Computed values

## SiSn (R-3m)
r²SCAN results
remark: doubtful
Fermi velocity averaged over the Fermi surface: 4.661 10⁵ m/s

## cubic perovskite CsCaCl3 (Pm-3m), -1.5% biaxial strain in the (110) plane
PET-MAD-S 1.6+D3(BJ) (machine-learned potential) results
remark: without LO-TO splitting
highest optical phonon frequency at Γ: 312 cm-1

## SnSi4C5 (Imm2, orthorhombic), (001) biaxial strain, ε_∥ = +1%, ε_⊥ = 0
MACE-MPA-0 (machine-learned potential) results
energy relative to the unstrained structure: 3.190 meV atom⁻¹
avg. in-plane stress (+ = tension): 4.334 GPa

## magnesium monoxide (Fm-3m, cubic), under an applied pressure of 6 GPa
r²SCAN results
hole effective mass (harmonic mean over directions): 0.898 m_0
m.p.: 3762 K
observed: MgO (periclase, Fm-3m) at ambient pressure: melting point 2800 °C (approximate value)

## BaSrZrSnO6 (Pmmm, orthorhombic)
rVV10+U results
average volume per atom: 14.6 Å^3/atom

## Zr3Sn3N8 (R3, rhombohedral)
GGA-PBE results
effective mass of electrons: 0.29 m_0

## GaAl2PAs2 (I-4m2), +2% biaxial strain in the (001) plane
r²SCAN results
average volume per atom: 22.4 Å^3/atom

## Ba2AgSb (Fm-3m, cubic)
AM05 results
remark: doubtful: the k-points may have missed a band edge, or a crossing of bands
calculated E_gap: 0.19 eV

## Cs3AgO (P63/mmc, hexagonal), (10-10) biaxial strain, ε = -1%
LDA results
remark: doubtful
hole effective mass (harmonic mean over directions): 6.091 m_0

## titanium orthosilicate (C2/m, monoclinic), ε_[010] = +3%, uniaxial
r²SCAN results
effective mass of electrons: 1.35 m_0

## Fe3Ni3AlSb (Amm2, orthorhombic), (001) biaxial strain, ε = -0.75%
GGA-PBEsol results
maximum distance from Al to its first-shell neighbors: 2.629 Å
out-of-plane strain normal to (001): 0.641 %

## lutetium orthoaluminate (R32, rhombohedral)
GGA-PBEsol results
calculated density: 7.680 g/cm³
nearest-neighbor distance averaged over all atoms: 1.989 Å
a: 5.218 Å
unit cell dimension c: 13.75 Å
average distance from the Lu site to its 6 nearest neighbors: 2.190 Å
observed: LuAlO3 (perovskite, Pnma): density 8.34 g/cm³ (single crystal)